First-principles data

We ran HSE06 (partly with r2SCAN force constants) + T-matrix and Boltzmann transport on Cr at the Zn position in wurtzite ZnO (space group P6₃mc) (q = +1, S = 3/2, without phonon–carrier scattering, n_def = 1×10²⁰ cm⁻³) (remark: the same calculation in r2SCAN missed its lab check on dopants that give free carriers; the defect's scattering is probably a little low; leaves out scattering by the defect's spin or reorientation; the longest shear waves are probably too slow) and found that its avg. phonon-defect relaxation rate 1/τ_def (f = 0.5 THz) is 0.095 ns⁻¹ and its avg. phonon-defect relaxation rate 1/τ_def (f = 1 THz) is 1.5 ns⁻¹. We ran PBEsol (partly with r2SCAN force constants) + T-matrix and Boltzmann transport on Fe at the Zn position in rhombohedral GaInZnO₄ (space group R3m) (ordered structure, charge state +2, 4 unpaired electrons, free-carrier scattering neglected, defect concentration 1 × 10²⁰ cm⁻³) (remark: the same calculation in r2SCAN missed its lab check on dopants that give free carriers; the defect's scattering is probably a little low; leaves out scattering by the defect's spin or reorientation; the real, disordered material conducts heat much less well) and found that its avg. phonon-defect relaxation rate 1/τ_def (f = 0.5 THz) is 0.027 ns⁻¹ and its avg. phonon-defect relaxation rate 1/τ_def (f = 3 THz) is 43 ns⁻¹. When interstitial Cu in alpha-Al2O3 (space group R-3c) (charge +2, 1 unpaired electron, no free-carrier scattering, 1e20 defects/cm³) is calculated with HSE06 (partly with r2SCAN force constants) + T-matrix and Boltzmann transport (remark: the same calculation in r2SCAN missed its lab check on dopants that give free carriers; the defect's scattering is probably a little low; leaves out scattering by the defect's spin or reorientation), the avg. phonon-defect relaxation rate 1/τ_def (f = 2 THz) is 3.6 ns⁻¹, the avg. phonon-defect relaxation rate 1/τ_def (f = 3 THz) is 23 ns⁻¹, the avg. phonon-defect relaxation rate 1/τ_def (f = 4 THz) is 97 ns⁻¹, the avg. phonon-defect relaxation rate 1/τ_def (f = 6 THz) is 240 ns⁻¹, the avg. phonon-defect relaxation rate 1/τ_def (f = 8 THz) is 210 ns⁻¹ and the avg. phonon-defect relaxation rate 1/τ_def (f = 12 THz) is 200 ns⁻¹. We ran r2SCAN + T-matrix and Boltzmann transport on W at the Ga position in alpha-Ga₂O₃ (charge state +3, free-carrier scattering neglected, defect concentration 1 × 10²⁰ cm⁻³) (remark: this method missed its lab check on dopants that give free carriers; the defect's scattering is probably a little low) and found that its avg. phonon-defect relaxation rate 1/τ_def (f = 1.5 THz) is 6.0 ns⁻¹, its avg. phonon-defect relaxation rate 1/τ_def (f = 2 THz) is 35 ns⁻¹, its avg. phonon-defect relaxation rate 1/τ_def (f = 3 THz) is 220 ns⁻¹, its avg. phonon-defect relaxation rate 1/τ_def (f = 4 THz) is 130 ns⁻¹, its avg. phonon-defect relaxation rate 1/τ_def (f = 6 THz) is 150 ns⁻¹ and its avg. phonon-defect relaxation rate 1/τ_def (f = 8 THz) is 150 ns⁻¹. When Cd at the Si position in 4H-SiC (space group P6₃mc) (4H polytype, hexagonal silicon site, q = +1, 3 unpaired spins, without phonon-carrier scattering, defect density 1e20 cm⁻³) is calculated with PBEsol (partly with r2SCAN force constants) + T-matrix and Boltzmann transport (remark: the same calculation in r2SCAN missed its lab check on dopants that give free carriers; the defect's scattering is probably a little low; leaves out scattering by the defect's spin or reorientation; from a small supercell, whose images affect the defect strongly; sensitive to a small gap between the defect's levels), the avg. phonon-defect relaxation rate 1/τ_def (f = 2 THz) is 2.2 ns⁻¹, the avg. phonon-defect relaxation rate 1/τ_def (f = 3 THz) is 54 ns⁻¹, the avg. phonon-defect relaxation rate 1/τ_def (f = 4 THz) is 490 ns⁻¹, the avg. phonon-defect relaxation rate 1/τ_def (f = 6 THz) is 56 ns⁻¹, the avg. phonon-defect relaxation rate 1/τ_def (f = 8 THz) is 87 ns⁻¹ and the avg. phonon-defect relaxation rate 1/τ_def (f = 12 THz) is 110 ns⁻¹. We ran r2SCAN + T-matrix and Boltzmann transport on Co at the Al position in wurtzite AlN (q = +1, S = 5/2, without phonon–carrier scattering, n_def = 1×10²⁰ cm⁻³) (remark: this method missed its lab check on dopants that give free carriers; the defect's scattering is probably a little low; leaves out scattering by the defect's spin or reorientation) and found that its avg. phonon-defect relaxation rate 1/τ_def (f = 2 THz) is 0.29 ns⁻¹, its avg. phonon-defect relaxation rate 1/τ_def (f = 3 THz) is 1.8 ns⁻¹, its avg. phonon-defect relaxation rate 1/τ_def (f = 4 THz) is 7.9 ns⁻¹, its avg. phonon-defect relaxation rate 1/τ_def (f = 6 THz) is 120 ns⁻¹, its avg. phonon-defect relaxation rate 1/τ_def (f = 8 THz) is 81 ns⁻¹ and its avg. phonon-defect relaxation rate 1/τ_def (f = 12 THz) is 95 ns⁻¹.